crystal & system & functional & remark & ΔE$_{rxn}$ (separated reactants → adsorbed products) [eV] \\
\hline
amorphous HfO$_2$ with 6.7 OH/nm² & reaction O-H* + Hf(MeCp)2Me2 → O-Hf(MeCp)Me2* + MeCpH (Hf(MeCp)2Me2 = dimethylbis(methylcyclopentadienyl)hafnium) at a full inhibitor layer of butanethiol (bound by BuSH + OH* → C4H9S* + H2O; 3.3 per nm²), less one molecule per cell,, 1.19 nm² of surface per supercell & r²SCAN+rVV10 & not checked against measurements; one patch of a glass that a learned potential made & -0.84 \\